Simulation summary

| Crystal | System | Functional | Remark | Result |
|---|---|---|---|---|
| loss of one F atom from adsorbed SiF3 to the Co/Si-terminated CoSi(100) surface, leaving SiF2* and F* | - | optB88-vdW//rev-vdW-DF2 | the same calculation in rev-vdW-DF2 missed its lab check | activation barrier relative to the adsorbed reactant 0.70 eV |
| dissociation of adsorbed HCOOH into adsorbed CHOH and O on Rh(211) | - | RPBE//rev-vdW-DF2 | - | activation barrier relative to the adsorbed reactant 1.15 eV; apparent activation barrier, referenced to the gas-phase reactant 0.77 eV |
| reaction Al(N(CH3)2)(Cp)* → Al(N(CH3)2)* + (Cp)* on Al-terminated Al3Ta(110) | - | RPBE//rev-vdW-DF2 | - | activation barrier relative to the adsorbed reactant 1.31 eV |
| the reaction Al(C2H5)2F* → Al(C2H5)2* + F* on Al-terminated RuAl(100) | - | rev-vdW-DF2 | this method missed its lab check | activation barrier relative to the adsorbed reactant 1.00 eV; apparent activation barrier, referenced to the gas-phase reactant -1.08 eV |
| the reaction AlH3I* → AlH2I* + H* on Al-terminated γ-TiAl(110) | - | optB88-vdW//rev-vdW-DF2 | the same calculation in rev-vdW-DF2 missed its lab check; a bond is so stretched that an adsorbate may be little more than its pieces | activation barrier relative to the adsorbed reactant 0.19 eV |
| dissociation of adsorbed SiIOH into adsorbed OH and SiI on Si-terminated hexagonal MoSi2(10-11) | - | r2SCAN+rVV10//rev-vdW-DF2 | the same calculation in rev-vdW-DF2 missed its lab check | activation barrier relative to the adsorbed reactant 0.21 eV |
| amidinate ligand loss from Al(CH3CH(CH2)CH3)(Me-amd)* to give Al(CH3CH(CH2)CH3)* and Me-amd* on Al/Ni-terminated NiAl(110) | Me-amd: N,N'-dimethylacetamidinate | RPBE//rev-vdW-DF2 | the saddle has no imaginary mode on a rigid slab | activation barrier relative to the adsorbed reactant 0.81 eV |
| dissociation of adsorbed CHCHCHCH(CH)O into adsorbed CHCHCHCH(C)O and H on Mo(111) | - | optB88-vdW//rev-vdW-DF2 | the same calculation in rev-vdW-DF2 missed its lab check | activation barrier relative to the adsorbed reactant 0.24 eV |
| the reaction CH3CH2CH* → CH3CH2C* + H* on Ru(0001) | - | RPBE//rev-vdW-DF2 | - | activation barrier relative to the adsorbed reactant 0.03 eV |
| the reaction CCCC* → 2 C2* on Si-terminated PtSi(011) (axes b < a < c) | - | r2SCAN+rVV10//rev-vdW-DF2 | the same calculation in rev-vdW-DF2 missed its lab check | activation barrier relative to the adsorbed reactant 3.33 eV |
| the reaction SiICH2CHCH2* → SiCH2CHCH2* + I* on Si-terminated CoSi2(111) | - | optB88-vdW//rev-vdW-DF2 | the same calculation in rev-vdW-DF2 missed its lab check | activation barrier relative to the adsorbed reactant 0.41 eV |
| dissociation of adsorbed CH3C(C)CH2 into adsorbed CH3C(C)CH and H on Ir(111) | - | RPBE//rev-vdW-DF2 | - | activation barrier relative to the adsorbed reactant 0.74 eV |